At the r2SCAN+rVV10 with HSE06 band edges level, Fdd2 PdF4(100) on Pnma LaGaO3(110) shows a valence offset (film less substrate) of -0.630 eV and a conduction offset (film less substrate) of -3.18 eV.